First-principles data

Task: estimate the optB86b-vdW on r2SCAN geometries result for vacancy-mediated migration of iron in Au (Fm-3m, no. 225) (on Au's site, paired with a vacancy of Au) (remark: not checked against measurements).
Answer: Em (3D) 0.84 eV, highest saddle-point energy for solute jumps, relative to the most stable solute–vacancy pair 0.84 eV and solute–vacancy binding energy (positive = attractive) 0.02 eV

Q: What does rev-vdW-DF2 give for CH3CH2I(ads) on Ir(111) (1.9 CH3C5H4/nm² preadsorbed) (1.61 nm² cell)?
A: The shortest I–Ir bond length between adsorbate and surface is 2.67 Å, the r(C–H) within the adsorbate is 1.10 Å, the intra-adsorbate C–C bond length is 1.51 Å and the r(C–I) within the adsorbate is 2.22 Å.

Task: estimate the r2SCAN ΔSCF on r2SCAN+rVV10 geometries result for a surface Ge atom (bonded to 3 Ge, and to Ti of the adsorbate; 0.2 Å above the adsorbate-free surface's top heavy atom) beside the adsorbed product of the step Ge-H* + Ti(NMe2)4 → Ge-Ti(NMe2)3* + HNMe2 on hydrogen-passivated Ge(100)-2×1 surface with a single H on every dimer atom (coverage 0.78 per nm²) (remark: its lab check passed, but had no case like this; a 3p hole stands in for the 3d one; the product may have lower forms).
Answer: BE(Ge 3d5/2) relative to E_vac of the surface prior to adsorption (single-line experimental calibration) 33.26 eV, germanium 3d5/2 core-electron binding energy shift (ΔCEBE) from the same level in the substrate -0.39 eV, Ge 3d5/2 BE shift from the substrate line (initial-state part only) -0.43 eV and Ge 3d5/2 core-level shift from the substrate line (final-state part only) 0.04 eV

Q: What does r2SCAN+rVV10 give for the reaction Al-O + NH3 → Al-NH2 + H-O of one molecule with one Al-O bond in vitreous Al3O3N (at one 1.86 Å bond picked as typical, with the attacked Al bonded to 5 O and 1 N, and the leaving O to 3 Al at angles of 129° and 140° to the bond) (remark: this method missed its lab check on reaction energies; a learned potential made the glass; other bonds change too; the search is unsure in glasses with a metal; includes a lasting rearrangement of the glass)?
A: The overall reaction energy from the free gas molecule and guest-free glass to the product (negative if downhill) is 2.41 eV.